Calculated properties

An O vacancy (charge +2; 4.3 Å into the amorphous SiO2 from the interface at the C face (000-1) of 4H-SiC; nearest its centre are O at 2.3 Å, O at 2.6 Å and Si at 2.7 Å) in a stack of nitrided SiO2 on the polar faces of 4H-SiC was studied in PBEsol on HSE06 geometries (remark: atoms' shifts narrowly missed their lab check; one small model of the interface; atoms move off their sites), where its defect-induced O 1s core-level binding-energy shift without final-state effects, for an individual atom 2.3 Å from the defect centre equals 2.08 eV, its defect-induced O 1s core-level binding-energy shift without final-state effects, for an individual atom 2.6 Å from the defect centre equals 2.08 eV, its defect-induced Si 2p core-level binding-energy shift without final-state effects, for an individual atom 2.7 Å from the defect centre equals 2.62 eV, its defect-induced O 1s core-level binding-energy shift without final-state effects, for an individual atom 2.7 Å from the defect centre equals 1.03 eV, its defect-induced O 1s core-level binding-energy shift without final-state effects, for an individual atom 2.8 Å from the defect centre equals 2.26 eV and its defect-induced O 1s core-level binding-energy shift without final-state effects, for an individual atom 2.9 Å from the defect centre equals 1.89 eV.
A regular Si atom (as a self-trapping site) (charge +2; 0.6 Å into the amorphous SiO2 from the interface; nearest its centre are Si at 0.0 Å, O at 1.6 Å and O at 1.6 Å) in a stack of HfO2 (monoclinic, (001) orientation) on SiO2 (amorphous) was studied in PBEsol on HSE06 geometries (remark: atoms' shifts narrowly missed their lab check; one small model of the interface), where its defect-induced O 1s core-level binding-energy shift without final-state effects, for an individual atom 2.8 Å from the defect centre equals 1.05 eV, its defect-induced Si 2p core-level binding-energy shift without final-state effects, for an individual atom 2.9 Å from the defect centre equals 0.60 eV, its defect-induced Hf 4f core-level binding-energy shift without final-state effects, for an individual atom 3.0 Å from the defect centre equals 0.59 eV, its defect-induced O 1s core-level binding-energy shift without final-state effects, for an individual atom 3.2 Å from the defect centre equals 0.39 eV, its defect-induced Hf 4f core-level binding-energy shift without final-state effects, for an individual atom 3.2 Å from the defect centre equals 0.80 eV and its defect-induced Hf 4f core-level binding-energy shift without final-state effects, for an individual atom 3.3 Å from the defect centre equals 0.48 eV.
An O vacancy (charge +2; 3.1 Å into the amorphous HfO2 from the interface; nearest its centre are Hf at 2.1 Å, Hf at 2.2 Å and O at 2.2 Å) in a stack of 1L MoS2 covered by amorphous HfO2 was studied in PBEsol on HSE06+D3(BJ) geometries (remark: atoms' shifts narrowly missed their lab check; one small model of the interface), where its mean defect-induced chemical shift of the oxygen 1s binding energy (initial state, 2 atoms, lower-valued of 2 environments at 2.8 Å from the defect centre) equals 0.42 eV, its initial-state O 1s BE shift due to the defect for the atom with the higher of 2 distinct values 2.8 Å from its center equals 0.66 eV, its defect-induced O 1s core-level binding-energy shift without final-state effects, for an individual atom 3.0 Å from the defect centre equals 0.45 eV, its defect-induced O 1s core-level binding-energy shift without final-state effects, for an individual atom 3.1 Å from the defect centre equals 0.50 eV, its defect-induced Hf 4f core-level binding-energy shift without final-state effects, for an individual atom 3.2 Å from the defect centre equals 0.34 eV and its defect-induced initial-state O 1s binding-energy shift for one atom 3.3 Å from the defect center (lower-valued of 2 site types at that distance) equals 0.28 eV.
A Ge dangling bond (backed by two Ge and one O) with P in place of the Ge (charge 0; 0.6 Å into the Ge from the interface; nearest its centre are P at 0.0 Å, O at 1.6 Å and Ge at 2.4 Å) in a stack of SiO2-covered Ge(001) was studied in PBEsol on HSE06 geometries (remark: atoms' shifts narrowly missed their lab check; one small model of the interface), where its defect-induced O 1s core-level binding-energy shift without final-state effects, for an individual atom 1.6 Å from the defect centre equals 0.96 eV, its mean initial-state Ge 2p core-level shift (CLS) in binding energy due to the defect for 2 atoms at 2.4 Å from its centre equals 0.07 eV, its defect-induced Si 2p core-level binding-energy shift without final-state effects, for an individual atom 3.1 Å from the defect centre equals 0.46 eV, its defect-induced O 1s core-level binding-energy shift without final-state effects, for an individual atom 3.3 Å from the defect centre equals 0.14 eV, its defect-induced O 1s core-level binding-energy shift without final-state effects, for an individual atom 3.6 Å from the defect centre equals -0.03 eV and its defect-induced Ge 2p core-level binding-energy shift without final-state effects, for an individual atom 3.6 Å from the defect centre equals -0.02 eV.
An O dangling bond (backed by two Hf) with Cl in place of the O (charge 0; 1.0 Å into the amorphous HfO2 from the interface; nearest its centre are Cl at 0.0 Å, Hf at 2.4 Å and Hf at 2.7 Å) in a stack of amorphous HfO2 on monolayer WS2 was studied in PBEsol on HSE06+D3(BJ) geometries (remark: atoms' shifts narrowly missed their lab check; one small model of the interface), where its defect-induced O 1s core-level binding-energy shift without final-state effects, for an individual atom 3.2 Å from the defect centre equals 0.00 eV, its defect-induced S 2p core-level binding-energy shift without final-state effects, for an individual atom 3.2 Å from the defect centre equals -0.08 eV, its defect-induced S 2p core-level binding-energy shift without final-state effects, for an individual atom 3.5 Å from the defect centre equals -0.05 eV, its mean initial-state O 1s core-level shift (CLS) in binding energy due to the defect for 3 atoms at 3.6 Å from its centre equals 0.04 eV, its defect-induced O 1s core-level binding-energy shift without final-state effects, for an individual atom 3.8 Å from the defect centre equals 0.06 eV and its mean initial-state O 1s core-level shift (CLS) in binding energy due to the defect for 2 atoms at 3.9 Å from its centre equals 0.03 eV.
Within PBEsol on HSE06 geometries, interstitial O (charge 0; 3.2 Å into the amorphous InGaZnO4 from the interface; nearest its centre are O at 0.0 Å, O at 1.5 Å and In at 2.2 Å) in a stack of amorphous SiO2 on amorphous InGaZnO4 (remark: atoms' shifts narrowly missed their lab check; one small model of the interface; includes a wider rearrangement of the stack) is found to have a defect-induced O 1s core-level binding-energy shift without final-state effects, for an individual atom 1.5 Å from the defect centre of 1.45 eV, a defect-induced In 3d core-level binding-energy shift without final-state effects, for an individual atom 2.2 Å from the defect centre of -0.05 eV, a defect-induced In 3d core-level binding-energy shift without final-state effects, for an individual atom 2.6 Å from the defect centre of -0.34 eV, a defect-induced Zn 2p core-level binding-energy shift without final-state effects, for an individual atom 2.6 Å from the defect centre of -0.26 eV, a defect-induced Zn 2p core-level binding-energy shift without final-state effects, for an individual atom 2.7 Å from the defect centre of 0.21 eV and a defect-induced O 1s core-level binding-energy shift without final-state effects, for an individual atom 2.8 Å from the defect centre of -0.11 eV.